{"formula": "BaRh2GaGe", "sg": "I4mm", "case": "(103) face, terminated by Rh over Ge", "xc": "DFT-r2SCAN", "work function [eV]": 3.53}
{"formula": "SiTe3", "sg": "Pnma", "case": "(001) face, terminated by 2 Te (out of SiTe3) over SiTe (out of SiTe3) and SiTe3", "xc": "r2SCAN+rVV10", "work function [eV]": 4.72}
{"formula": "Cr3Si-type Mo3Pt", "case": "(110) face, terminated by Mo over Mo and Mo", "xc": "DFT-r2SCAN", "work function [eV]": 3.77}
{"formula": "PdAuZn2", "sg": "P4/mmm", "case": "(001) face, terminated by Au over Zn", "xc": "DFT-r2SCAN", "work function [eV]": 4.99}